Simulation summary

[r2SCAN+SOC] La-Y-Pt compound LaYPt2 [Amm2, no. 38], (110) slab, d_slab = 10.2 Å: density of states within about 0.2 eV of the Fermi level = 0.763 states/eV per atom
[DFT-PBEsol] potassium lithium copper bromide KLiCu2Br4 [I222, no. 23], (001) slab, d_slab = 12.5 Å: electron affinity = 3.2 eV
[rMS-RPBEl] Ti-Ta-Mn-Ir compound TiTaMnIr [F-43m, no. 216], (110) slab, d_slab = 8.7 Å (remark: doubtful): net magnetic moment = 0.1 μB/atom
[DFT-PBEsol] yttrium palladium antimonide YPd6Sb4 [P-6m2, no. 187], substitutional P impurity at the Sb site (6-fold site), 1 out of 12: density of states within about 0.4 eV of the Fermi level = 0.442 states/eV per atom
[DFT-PBEsol] molybdenum platinum carbide Mo2PtC [P-3m1, no. 164], substitutional S impurity at the C site, 1 out of 9: substitution energy = 1.8 eV
[DFT (LDA)] Hf-Mn-Ir compound Hf3Mn2Ir [P4/mmm, no. 123], (110) slab, d_slab = 8.9 Å: net magnetic moment = 0.4 μB/atom
[DFT-r2SCAN] monoclinic ZrO2, (001) slab, d_slab = 5.2 Å: ionization energy = 7.4 eV
[DFT-PBEsol] Gd-Pt-In compound GdPt2In [P6_3/mmc, no. 194]: density of states within about 0.2 eV of the Fermi level = 0.526 states/eV per atom, spin polarisation near the Fermi level = -1.50 %, largest spin moment on one atom = 7.005 μB
[HISS] silver zinc gallium sulfide AgZnGaS3 [Cm, no. 8], (010) slab, d_slab = 7.6 Å: calculated smallest direct gap = 3.585 eV
[PBEsol+SOC] Co-Ni-Cu compound CoNi2Cu [I4/mmm, no. 139], (100) slab, d_slab = 5.2 Å: net magnetic moment = 0.8 μB/atom
[DFT-r2SCAN] HfTaS3Se [Pm, no. 6], ultrathin sheet, 1-layer-thick film (remark: doubtful): work function = 5.2 eV
[DFT-r2SCAN] Ta2Sn3SSe9 [P1, no. 1], neutral Se vacancy (site 1 of 9), 30 atoms per supercell: calculated gap between filled and empty levels = 0.077 eV
[DFT (LDA)] La7Bi2SbN2 [I4/mmm], neutral La vacancy (site 1 of 3), 24-atom cell: density of states within about 0.4 eV of the Fermi level = 0.707 states/eV per atom
[rVV10] Sb12P2Se14Te7 [P1, no. 1], short dopant–dopant distance: interaction energy of the pair (negative for attraction) = 0.042 eV
[DFT-HSE06] Ba-Mg-Zn-Ga compound BaMgZn2Ga2 [P-3m1, no. 164], neutral Ba vacancy, 24 atoms per supercell: density of states within about 0.4 eV of the Fermi level = 0.359 states/eV per atom
[DFT-r2SCAN] Pt-Pd compound PtPd3 [I4/mmm, no. 139], neutral Pd vacancy (site 1 of 2), 32-atom simulation cell, Pd-rich chemical potentials: formation energy = 1.3 eV
[vdW-DF-C09] Bi2Si2O7 [C2/m, no. 12]: volume = 14 Å³/atom
[MS2] A15 Mo3Si [Pm-3n]: density of states within about 0.4 eV of the Fermi level = 0.473 states/eV per atom
[rVV10] CuSiO3 [Pmma, no. 51], substitutional Mg impurity at the Si site, 12.5% Mg-doped (remark: not the ground state): net spin moment of the cell = 6 μB, largest spin moment on one atom = 0.624 μB
[DFT-HSE06] PdSnSe2, (11-20) film, about 8 Å thick (on the ordered crystal's own axes): density of states within about 0.2 eV of the Fermi level = 0.425 states/eV per atom
[DFT-r2SCAN] CrGa4 [Im-3m], neutral Ga vacancy, 25-atom cell: mean outward shift of the defect site's first shell of neighbours = -0.025 Å, largest shift of a host atom = 0.052 Å
[SevenNet-0 (machine-learned potential)] Mn-Co-Cu-Zn compound Mn4CoCu3Zn8 [Fmmm, no. 69] (remark: doubtful: it relaxed to a cell whose proportions differ from the given one's by over 8%): bulk modulus = 89 GPa
[DFT-PBEsol] L12 Fe3Ni, (111) slab, d_slab = 4.0 Å: work function = 5.0 eV
[DFT-r2SCAN] silver aluminum telluride Ag2AlTe3 [Cc, no. 9], (010) slab, d_slab = 13.3 Å: surface energy = 0.4 J/m2